Simulation summary

Within DFT-r2SCAN, boron segregated at the Ir(111)∥TiN(001) coincidence interface (solute coverage 1 atom per 1.02 nm², 16:11 coincidence cell, 4.3° rotation, TiN strained 3.6% and 0.3%) (remark: not checked against measurements; an idealized interface, with no sites tried inside the TiN) is found to have an E_seg^FS, interstitial solute from bulk Ir to the Ir fracture surface (negative = bound) of -1.36 eV.